Computed values

r2SCAN on HSE06 geometries predicts that the V_{Ga}-Ti_{Ga} associate in beta-gallium sesquioxide (charge +1, spin 1/2, on the Ga site with 4 O at a mean 1.84 Å and the Ga site with 4 O at a mean 1.84 Å, about C2 symmetry, nucleus: Ga with 6 O at 1.91 to 2.09 Å, 4.48 Å from the atom with the most spin, mean of 2 alike) (remark: the ground state is unsure; may be spin-contaminated) has a ⁶⁹Ga quadrupolar coupling constant CQ of -13.2 MHz and a local spin population from Voronoi analysis of 0.004 electrons. HSE predicts that the Mn_{Ga}-In_{Ga} associate in gallium mononitride (GaN) (charge -1, spin 5/2, about Cs symmetry, nucleus: Ga with 4 N at 1.89 to 1.96 Å, 3.24 Å from the atom with the most spin, mean of 2 alike) has a ⁶⁹Ga quadrupolar coupling constant CQ of -13.6 MHz, a quadrupolar asymmetry parameter ηQ of 0.31, a local spin population from Voronoi analysis of 0.010 electrons, a s-orbital spin population in the atom's PAW sphere of 0.003 electrons, a local p-channel spin population (PAW-sphere projection) of 0.003 electrons and a Nd↑ − Nd↓ in the atom's PAW sphere of 0.003 electrons. HSE gives Cl on O's site next to Ga on Zr's site in monoclinic ZrO2 (space group P21/c) (charge -1, spin 1/2, on the O site with 3 Zr at a mean 2.09 Å, about C1 symmetry, nucleus: Ga with 5 O at 1.90 to 2.11 Å and 1 Cl at 2.34 Å, part of the defect, 4.63 Å from the atom with the most spin) (remark: this charge is never the stable one; the sign means little, as η is near 1) a ⁶⁹Ga quadrupolar coupling constant CQ of -14.4 MHz and a quadrupolar asymmetry parameter ηQ of 0.93. HSE gives Ga on Al's site next to a vacancy of O in theta-Al2O3 (space group C2/m) (charge +1, spin 1/2, on the Al site with 4 O at a mean 1.77 Å and the O site with 3 Al at a mean 1.83 Å, about Cs symmetry, nucleus: Ga with 3 O at 1.83 to 1.87 Å, part of the defect and with the most spin) (remark: this charge is never the stable one) a ⁶⁹Ga quadrupolar coupling constant CQ of 16.1 MHz, a quadrupolar asymmetry parameter ηQ of 0.79, a local spin population from Voronoi analysis of 0.484 electrons, a s-orbital spin population in the atom's PAW sphere of 0.119 electrons, a local p-channel spin population (PAW-sphere projection) of 0.135 electrons and a Nd↑ − Nd↓ in the atom's PAW sphere of 0.008 electrons. PBEsol on HSE06 geometries predicts that the F_{i}-Ga_{Si} associate in 4H-carborundum (4H polytype, charge -1, spin 1/2, on the hexagonal site of Si, about C1 symmetry, nucleus: Ga with 3 C at 1.93 to 2.00 Å and 1 F at 1.95 Å, part of the defect, 2.51 Å from the atom with the most spin) (remark: this charge is never the stable one) has a ⁶⁹Ga quadrupolar coupling constant CQ of 80.3 MHz and a local spin population from Voronoi analysis of 0.044 electrons.